ordered W$_{0.75}$Mo$_{0.25}$S$_{0.5}$Te$_{1.5}$ (Pmm2, no. 25), substitutional Sc on the W site (site 3 of 3), 1 in 6 | r2SCAN+rVV10 | substitution energy E$_{sub}$: -1.01 eV
ordered Ga$_{0.875}$Al$_{0.125}$Sb (Amm2, no. 38), substitutional Zn on the Ga site (site 3 of 4), 1 in 14 | r2SCAN meta-GGA (remark: doubtful) | substitution energy E$_{sub}$: 0.33 eV
ScAs$_3$S$_6$ (P2$_1$/m, no. 11), substitutional Cl on the S site (site 2 of 6), 1 in 24 | DFT-LDA (remark: doubtful: it includes the strain energy of another functional's geometry) | substitution energy E$_{sub}$: 0.11 eV
ordered Cd$_{0.25}$Hg$_{0.75}$Te (Amm2, no. 38), substitutional Bi on the Hg site (site 1 of 2), 1 in 12 | DFT-LDA (remark: doubtful: it includes the strain energy of another functional's geometry) | substitution energy E$_{sub}$: 1.27 eV
TlGe$_3$SbTe$_5$ (Cm, no. 8), substitutional Bi on the Te site (site 3 of 5), 1 in 15 | SevenNet-l3i5 (machine-learned potential) | substitution energy E$_{sub}$: 0.82 eV
Y$_2$NiGe$_3$ (P6/mmm, no. 191), substitutional Fe on the Ni site, 1 in 4 | r2SCAN meta-GGA | substitution energy E$_{sub}$: 1.39 eV
FeTi$_2$O$_5$ (P$\bar{1}$, no. 2), substitutional F on the O site (next to 2 Fe and 2 Ti), 1 in 20 | HSE06 hybrid DFT (remark: doubtful: it includes the strain energy of another functional's geometry) | substitution energy E$_{sub}$: 0.00 eV
MgCu$_2$SiS$_3$Se (Cm, no. 8), substitutional Te on the S site (site 2 of 2), 1 in 12 | DFT-LDA (remark: doubtful: it includes the strain energy of another functional's geometry) | substitution energy E$_{sub}$: 1.56 eV
Mo2PtC (P-3m1), S substituting for C, 1 in 9 | r2SCAN meta-GGA | substitution energy E$_{sub}$: 1.98 eV
Pb$_3$CdSn$_2$Se$_6$ (P1, no. 1), substitutional Li on the Pb site (site 1 of 3), 1 in 6 | MACE-MPA-0 (machine-learned potential) | substitution energy E$_{sub}$: -0.83 eV
Sc2AlSi2 (P4/mbm), Cd substituting for Al, 1 in 6 | LDA+SOC | substitution energy E$_{sub}$: 0.38 eV
Ge$_4$Si$_5$C$_3$ (P3m1, no. 156), substitutional Bi on the Ge site (site 1 of 4), 1 in 12 | r2SCAN+SOC (remark: doubtful: it includes the strain energy of another functional's geometry) | substitution energy E$_{sub}$: 0.96 eV
GeS$_2$ (P4$_2$/nmc, no. 137), substitutional Cd on the Ge site, 1 in 8 | DFT (PBEsol) (remark: doubtful: it includes the strain energy of another functional's geometry) | substitution energy E$_{sub}$: 1.56 eV
ordered GaTe$_{0.5}$S$_{0.5}$, substitutional Zn on the Ga site (next to 1 Ga and 3 Te) in a sheet, 1 in 18 | r2SCAN meta-GGA | substitution energy E$_{sub}$: 0.59 eV
Cu$_2$SnTe$_3$ (Cm, no. 8), substitutional Mg on the Sn site, 1 in 5 | DFT (PBEsol) | substitution energy E$_{sub}$: -1.11 eV
CaV$_3$Sb$_4$ (Fmmm, no. 69), substitutional W on the vanadium site (site 1 of 2), 1 in 12 | DFT (PBEsol) | substitution energy E$_{sub}$: 1.17 eV
K$_2$MgH$_4$Cr$_2$O$_{10}$ (P$\bar{1}$, no. 2), substitutional As on the O site (site 3 of 5), 1 in 20 | r2SCAN meta-GGA (remark: doubtful: it includes the strain energy of another functional's geometry) | substitution energy E$_{sub}$: 5.25 eV
YScAu$_2$Ge$_2$ (P3m1, no. 156), substitutional Ni on the Au site (7-fold site), 1 in 8 | BEEF-vdW (remark: doubtful: it includes the strain energy of another functional's geometry) | substitution energy E$_{sub}$: -0.41 eV
AgBC$_4$N$_4$ (P$\bar{4}$3m, no. 215), substitutional Cr on the B site, 1 in 4 | DFT (PBEsol) | substitution energy E$_{sub}$: 3.86 eV
Ga4NPAs2 (I-42m), Pb substituting for Ga, 1 in 16 | DFT (PBEsol) | substitution energy E$_{sub}$: 1.95 eV
TiCo$_2$Al$_5$ (I4/mmm, no. 139), substitutional Ni on the Co site, 1 in 8 | r2SCAN+rVV10 | substitution energy E$_{sub}$: -0.35 eV
RuRh$_5$Al$_6$ (Immm, no. 71), substitutional Ga on the Al site (next to 6 Rh and 2 Ru), 1 in 12 | r2SCAN+SOC | substitution energy E$_{sub}$: 0.86 eV
CaScSe2 (P4/mmm), Hf substituting for Ca, 1 in 8 | r2SCAN+SOC | substitution energy E$_{sub}$: 2.51 eV
Ta$_2$TiC$_3$ (P$\bar{3}$m1, no. 164), substitutional Si on the C site (site 4 of 4), 1 in 24 | SCAN+rVV10 (remark: doubtful: it includes the strain energy of another functional's geometry) | substitution energy E$_{sub}$: 4.00 eV